Simulation summary

Cu2WO4 in R-3 / r2SCAN / density ρ 6.49 g/cm^3 / E$_{hull}$ (compound itself excluded from the hull) 124 meV atom⁻¹ / cohesive energy of the solid 5.29 eV/atom